Calculated properties

A 2D slab of SrI2 in R-3m (thickness of 3 layers) was studied in HSE06+D3, where its calculated electronic band gap equals 4.97 eV.
Within r2SCAN+D3(BJ), a 2D slab of Po3Bi2 in R-3m (1-layer-thick film) is found to have a calculated lowest direct bandgap of 0.916 eV.